{"formula": "B-type AlP3O9", "sg": "P21/c", "xc": "DFT-r2SCAN", "mean on site force constant (Al) [N/m]": 320, "mean on site force constant (P) [N/m]": 1077, "mean on site force constant (O) [N/m]": 425}